cubic HfTiW4(331) slab (F-43m, no. 216) by DFT-r2SCAN -> surface energy γ 3.35 J/m2
monoclinic Cu2CdGeSe3S(010) slab (Cm, no. 8) by DFT-r2SCAN (remark: on (010), next to Cd, Cu and Se) -> final-state energy for H2 dissociation onto adjacent sites (r2SCAN) 0.03 eV
HgCd5O6 (C2/m), interstitial He by DFT-r2SCAN -> binding energy of a single interstitial He atom -2.15 eV, volume occupied by a single inserted He atom 17.9 Å^3, He-induced change in net cell magnetic moment (one atom added) 0.00 μ_B
rhombohedral ErNi3Al9 (R32, no. 155) by DFT-r2SCAN (remark: 4f moments left out) -> magnetization M 0.00 Bohr magnetons per atom
HfCuGe (Pnma) by DFT-r2SCAN -> crystal density 11.10 g/cm3, energy relative to the most stable decomposition products 16 meV atom⁻¹, E_coh per atom 5.25 eV/atom, density of states at the Fermi level 0.40 per eV per atom
inverse spinel NiFe2O4 (Imma, no. 74) by DFT-HSE06 -> computed min. direct gap 2.99 eV
Ca3InO (Pm-3m), (100) surface by DFT-r2SCAN -> adsorption energy of intact NH3 (r²SCAN) -0.61 eV
orthorhombic CaFeO(AsO4) (P2_12_12_1, no. 19) by r2SCAN+U -> bulk modulus B 79 GPa
rhombohedral Y3InO6 (R-3, no. 148), Ho-for-Y substitution by the study of a defect in DD-RSH-CAM (with r2SCAN's lattice and size correction) -> donor level below the CBM (DD-RSH-CAM) 5.22 eV
cubic CdZn3Se4(110) slab (P-43m, no. 215) by HSE06, as a correction to r2SCAN+rVV10 -> IP (HSE06) 6.27 eV, EA (HSE06, most stable surface) 4.12 eV
orthorhombic FeIr3O8 (Immm, no. 71) by DFT-r2SCAN -> magnetization M 0.29 Bohr magnetons per atom
tetragonal Cu2BeSiTe4 (I-42m, no. 121) by HSE06 with spin-orbit coupling where it matters, averaged at 300 K, over all directions -> HSE06 mean hole effective mass m_h* 0.32 m_e
rhombohedral AgNO3 (R3c, no. 161) by the study of doping limits (r2SCAN, against HSE06's band edges) -> n-type pinning energy below the CBM 1.56 eV
tetragonal Zn15Be16SnSe32 (I-4, no. 82) by B3LYP -> mean atomic volume 21.0 Å³ per atom
tetragonal Rb2UO4 (I4/mmm, no. 139) by DD-r2SCANH with spin-orbit coupling -> computed energy gap 4.38 eV
LaPdSn (P-62m), (11-21) surface by DFT-r2SCAN -> surface energy γ 0.96 J/m2
monoclinic LiLuCl4 (P2/c, no. 13) by an estimate of Ce³⁺'s light (r2SCAN+U ΔSCF and a learned potential's force constants, scaled to measurement) -> estimated E_em (Ce³⁺, 5d→4f) 3.51 eV
orthorhombic Y2Co5B4(010) slab (Fmmm, no. 69) by DFT-r2SCAN -> surface energy γ 2.15 J/m2
hexagonal SrIn2As2 (P6_3/mmc, no. 194) by QSGW -> computed energy gap 0.44 eV
PbGeSe2 (Pmc21), (001) surface by r2SCAN+rVV10 (remark: may be polar) -> surface energy γ 0.42 J/m2
orthorhombic NaMnAsO4 (Pnma, no. 62) by DFT-HSE06 -> computed energy gap 3.49 eV
Fe5Ir4 (R-3m) by DFT-r2SCAN -> formation enthalpy -0.07 eV/atom
triclinic MgMo3S4(010) slab (P-1, no. 2) by r2SCAN+rVV10 -> surface energy γ 0.55 J/m2
tetragonal Cu7In9S16 (I-4, no. 82), no spin by r2SCANh -> computed energy gap 0.13 eV
tetragonal LiCuAl2S4 (I-4, no. 82) by DFT-HSE06 -> computed energy gap 3.63 eV
Bi16Mg7PdO48 (Fmmm) by r2SCANh -> magnetization M 0.00 Bohr magnetons per atom
MgZrF6 (Fm-3m) by DFT-r2SCAN -> bulk modulus B 81 GPa
tetragonal Ag2ZnSnS4(110) slab (I-42m, no. 121) by r2SCAN+rVV10 -> surface energy γ 0.62 J/m2
hexagonal RbZnAs (P-6m2, no. 187) by r2SCAN+rVV10 -> formation enthalpy -0.57 eV/atom
tetragonal Ac5GeTe4 (I4/m, no. 87) by r2SCAN+rVV10 -> modulus of rigidity 27 GPa, elastic modulus (E) 70 GPa
Mn7F16 (C2/m) by r2SCAN+U -> crystal density 3.75 g/cm3, energy relative to the most stable decomposition products 16 meV atom⁻¹
monoclinic Li3Cu6Al (P2_1/m, no. 11) by DFT-r2SCAN -> magnetization M 0.00 Bohr magnetons per atom